## Ti-Ta-Mo-Ru compound TiTaMoRu in P4mm, no. 99
r2SCAN results
energy of formation: -0.43 eV per atom